Crystal & Symmetry & Case & Method & Remark & Result \\
\hline
amorphous SiO2 with 4.1 OH per nm² & - & reaction O-H* + SiH2I2 → O-SiH2I* + HI, 1.45 nm² cell, gas at 10 Pa & transition-state theory on optB88-vdW//r²SCAN+rVV10 & r2SCAN+rVV10 missed its lab check on sticking probabilities; one patch of a glass that a learned potential made; the slab has a lower form & log10 of the net rate per site in s⁻¹, ignoring competing reactions (150 °C) -3.4; log10 of the net rate per site in s⁻¹, ignoring competing reactions (250 °C) -3.0; log10 of the net rate per site in s⁻¹, ignoring competing reactions (350 °C) -2.7; log10 of the net rate per site in s⁻¹, ignoring competing reactions (450 °C) -2.4 \\
reaction P2* → 2 P* on Si-terminated C54-TiSi2(111) & - & - & r²SCAN+rVV10//rev-vdW-DF2 & the same calculation in rev-vdW-DF2 missed its lab check & activation barrier from the adsorbed reactant 0.37 eV \\
bare, unpassivated (-111) surface of the monoclinic polymorph of ZrO$_2$ & - & surface Zr atom (bonded to 6 O, and to F of the adsorbate; 0.9 Å below the adsorbate-free surface's top heavy atom; one of 3 alike) beside reacted WF6 (split into F5W (on O and Zr) and F (on Zr)), θ = 0.75 nm⁻² & PBEsol ΔSCF on r²SCAN+rVV10 geometries & its lab check passed, but had no case like this; its calibration, in a metal, may not carry over; other products may be lower; less sure for a transition metal in a compound & core-level Zr 3d5/2 binding energy (from the vacuum level of the adsorbate-free surface, calibrated to one measured line) 186.67 eV \\
MoSi$_2$ & #139 & C11b structure, (010)[100] shear, all other stress components relaxed & DFT (r2SCAN) & - & lowest phonon frequency (over a small supercell's wavevectors without the translations, negative if imaginary, at 14% shear strain) 1.42 THz \\
amorphous In-Ga-Zn oxide (In:Ga:Zn = 1:3:2) & - & O atom (bonded to 3 In and 1 Ga at 1.84 to 2.41 Å), defect-free, quenched sample 3 & DFT (r2SCAN) & such values missed their lab check; a learned potential made the glass & quadrupole coupling C_Q of ¹⁷O -2.62 MHz; field-gradient asymmetry η 0.76 \\
rutile-phase TiO$_2$ containing 2 Al in place of Ti and 1 vacant O site per 16 formula units & - & lowest arrangement found, (101) film strained 50% of the way to the lattice of RuO2, space group P1 & DD-PBE0 on r²SCAN+rVV10 geometries & not checked against measurements; the rutile cell can't hold a distortion that may lower it; for one orientation of the dopants & calculated band gap 3.3 eV \\
amorphous oxide of Ga and Zn in the atomic ratio 1:1 & - & Zn atom (bonded to 4 O; 3.19 Å from the defect) at interstitial H (charge +1; as a hydroxyl; nearest metals Zn at 2.4 Å, Zn at 2.4 Å, Zn at 2.5 Å, Ga at 2.6 Å and Ga at 2.7 Å) & DFT (r2SCAN) & such values missed their lab check; a learned potential made the glass; includes a lasting rearrangement of the glass & quadrupole coupling C_Q of ⁶⁷Zn 25.2 MHz; field-gradient asymmetry η 0.30 \\
wurtzite AlN & P63mc & Ge on Al's site next to O on N's site, in its lowest form at each charge & hybrid DFT (HSE06) & not checked against measurements & lowest principal value of the elastic dipole (positive if it expands the crystal) (charge 0) 3.2 eV; middle principal value of the elastic dipole (positive if it expands the crystal) (charge 0) 3.3 eV; highest principal value of the elastic dipole (positive if it expands the crystal) (charge 0) 15.5 eV \\
SiCl2SiCl3 adsorbed on Co/Si-terminated CoSi(100) & - & - & r²SCAN+rVV10//rev-vdW-DF2 & the same calculation in rev-vdW-DF2 missed its lab check; an adsorbate has partly split; the slab's lower magnetic state isn't used & formation energy (against HCl(g), SiH4(g) and H2(g)) -6.56 eV \\
gas-phase reaction AlH2(EtCp) → AlH(EtCp) + H & - & - & a collision-limit estimate on ωB97M(2)//PBE0-D3(BJ) with Lindemann falloff & not checked against measurements & log10 of an upper bound on the rate constant in s⁻¹ (300 °C, in 100 Pa of N2) -14.1 \\
CH2NCH adsorbed on Si-terminated CoSi2(111) & - & - & optB88-vdW//rev-vdW-DF2 & the same calculation in rev-vdW-DF2 missed its lab check & formation energy (against CH4(g), NH3(g) and H2(g)) 2.92 eV \\
3C-SiC & F-43m & Al on C's site, charge +3, 2 unpaired electrons, Al relaxed off the site, like an interstitial beside a vacancy, no free-carrier scattering & HSE06 (partly with r²SCAN force constants) + T-matrix and Boltzmann transport & the same calculation in r2SCAN missed its lab check on dopants that give free carriers; the defect's scattering is probably a little low; leaves out scattering by the defect's spin or reorientation; may not be converged in the phonon mesh; from a small supercell, whose images affect the defect strongly & threshold defect concentration (lowering the lattice thermal conductivity at 300 K by 10%) 1.6e+18 cm⁻³; threshold defect concentration (lowering the lattice thermal conductivity at 300 K by 50%) 3.1e+19 cm⁻³ \\
gas-phase protonolysis TS for SiH$_2$I$_2$ + HI → SiHI$_3$ + H$_2$ & - & via the spin-singlet route & ωB97X-D3(BJ) & - & Si-H distance (breaking bond) 1.68 Å; Si-H Mayer bond order (breaking bond) 0.41; H-I distance (breaking bond) 2.08 Å; H-I Mayer bond order (breaking bond) 0.26; Si-I distance (forming bond) 2.83 Å; Si-I Mayer bond order (forming bond) 0.66 \\
Si adatom on Ni/Si-terminated fluorite NiSi2(110) & - & ideal truncation of the bulk crystal & DFT-PBEsol & the same calculation in r2SCAN missed its lab check on pure metals' adatoms; this ideal face wouldn't be stable in equilibrium & migration barrier (along [-110]) 0.66 eV; migration barrier counted from the lowest metastable state on its path (along [-110]) 0.07 eV; migration barrier (across [-110]) 0.78 eV \\
Si-terminated MnP-type RhSi(011) with one Si atom replaced by W at a depth of 2.6 Å & - & indexed with b < a < c & r²SCAN+rVV10 on rescaled rev-vdW-DF2 geometries & the same calculation in rev-vdW-DF2 missed its lab check on pure metals; a whole plane shifted sideways, so it may depend on the slab's size; reference state: a whole plane shifted sideways, so it may depend on the slab's size & segregation energy (from the like site 4.2 Å deep, negative if this site is favored) -0.62 eV \\
bare GaN(10-10) facet & - & reaction SiMe3(NMe2) → SiMe3* + NMe2* (dissociative adsorption), periodic surface cell, 0.99 nm² & r²SCAN+rVV10 & - & Si-N distance at the transition state (a bond that the reaction forms) 2.28 Å; N-Ga distance at the transition state (a bond that the reaction forms) 1.98 Å; Si-N distance at the transition state (a bond that the reaction breaks) 1.99 Å; lower bound on the transition state's imaginary frequency 88 cm-1 \\